Simulation summary

At the LDA level, the (0001) Al$_3$Cu$_2$ surface (P$\bar{3}$m1, trigonal) (20.0 Å thick layer) shows a calculated band gap of 0.0 eV.